Computed values

monoclinic ZrO2 (P21/c), interstitial N, net spin 1 μB at charge +4 and 0 μB at charge +3, in a metastable form at charge +3 by HSE06 (remark: one charge is never the lowest (negative U); such barriers missed their lab check, and real ones can be far lower) -> electron capture barrier E_b (classical, CCD, initial charge state q = +4) 1.30 eV
HfZrO4 (Pc), W on Hf's site next to interstitial H, net spin 2 μB at charge -1 and 1 μB at charge -2, in a metastable form at charge -2 by DD-r2SCAN (remark: such barriers missed their lab check, and real ones can be far lower) -> electron capture barrier E_b (classical, CCD, initial charge state q = -1) 0.00 eV, Marcus activation energy for electron capture by the defect in charge state -1 0.00 eV